Simulation summary

crystal  symmetry  system  expt.  method  remark  result
substrate-free HfO2 film 6 cation layers thick, cut parallel to the (-111) plane of the monoclinic P21/c crystal  -  double-sided H2O adsorption, 2 per side per 44 Å² cell  -  LDA on r²SCAN+rVV10 geometries  the same calculation in r2SCAN+rVV10 missed its lab check  γ_surf (mean of both faces, relative to the crystal and free H2O at 0 K) 0.11 J/m2; average adsorption energy E_ads per H2O molecule, referenced to the clean slab (negative if favourable) -1.744 eV
substrate-free Hf0.5Zr0.5O2 film 8 cation layers thick, cut parallel to the (101) plane of the monoclinic P21/c crystal  -  alternating planes of hafnium and zirconium, uptake of 2 H2O per 41 Å² cell on each face  -  one-shot HSE06 on r²SCAN+rVV10 orbitals and geometries  the same calculation in r2SCAN+rVV10 missed its lab check  γ_surf (mean of both faces, relative to the crystal and free H2O at 0 K) 0.31 J/m2; average adsorption energy E_ads per H2O molecule, referenced to the clean slab (negative if favourable) -1.693 eV
theta-Al2O3 (010) slab model (space group C2/m, 10 cation layers, no substrate)  -  top and bottom surfaces each with 3 HF added per 64 Å², Miller indices of the 11.8 × 2.9 × 5.6 Å cell  -  one-shot HSE06 on r²SCAN+rVV10 orbitals and geometries  not checked against measurements  γ_surf (mean of both faces, relative to the crystal and free HF at 0 K) 0.15 J/m2; total energy referenced to the bulk alpha phase (corundum structure, R-3c) and isolated HF molecules (T = 0 K) 75.0 meV per cation; ΔE of the parent bulk vs. α (corundum, R-3c) 45.1 meV per cation; average adsorption energy E_ads per HF molecule, referenced to the clean slab (negative if favourable) -2.093 eV
substrate-free ZrO2 film 6 cation layers thick, cut parallel to the (001) plane of the monoclinic P21/c crystal  -  double-sided H2O adsorption, 3 per side per 27 Å² cell  -  one-shot HSE06 on r²SCAN+rVV10 orbitals and geometries  the same calculation in r2SCAN+rVV10 missed its lab check  γ_surf (mean of both faces, relative to the crystal and free H2O at 0 K) -0.18 J/m2
unsupported (001) slab of rutile TiO2 (space group P42/mnm) containing 10 cation layers  -  2×2 cell, 2 × (O → 2 Cl) on each face, 84 Å² cell  -  r²SCAN on r²SCAN+rVV10 geometries  not checked against measurements  γ_surf (mean of both faces, relative to the crystal and free HCl and H2O at 0 K) 0.81 J/m2; ΔE per O → 2 Cl exchange vs. the bare slab (HCl in, H2O out, negative if favorable) -1.633 eV; unsigned vacuum potential jump ΔV_vac between opposite faces 0.01 eV
a free-standing (110) film of 4 cation layers cut from α-PbO2-type (Pbcn) GeO2  -  indexed on a 4.3 × 5.3 × 4.8 Å cell, with 3 H2O taken up on each face per 33 Å² cell  -  LDA on r²SCAN+rVV10 geometries  the same calculation in r2SCAN+rVV10 missed its lab check  γ_surf (mean of both faces, relative to the crystal and free H2O at 0 K) -1.12 J/m2; average adsorption energy E_ads per H2O molecule, referenced to the clean slab (negative if favourable) -1.803 eV
freestanding (001)-oriented film of SnO2 in the α-PbO2 structure (Pbcn, 6 cation layers thick)  -  3 HF adsorbed per side per 54 Å², (2×1) surface unit cell, indices of the 4.7 × 5.7 × 5.2 Å bulk cell  -  PBEsol on r²SCAN+rVV10 geometries  not checked against measurements  γ_surf (mean of both faces, relative to the crystal and free HF at 0 K) -0.16 J/m2; energy relative to bulk rutile (P42/mnm) and isolated HF at 0 K -1.6 meV per cation; energy of the parent bulk crystal relative to bulk rutile (P42/mnm) 42.4 meV per cation; average adsorption energy E_ads per HF molecule, referenced to the clean slab (negative if favourable) -1.877 eV
W  Im-3m  (100) surface, unreconstructed  W (bcc, Im-3m): mean surface energy = 2.8 J/m²  r²SCAN+rVV10 on rescaled PBEsol geometries  not checked against measurements  γ_surf 4.75 J/m2